Calculated properties

HSE run on triclinic C1 Ce3 I5 (#2) finished: maximum absolute local magnetic moment on Ce (atomic-sphere integration) = 1.01 μ_B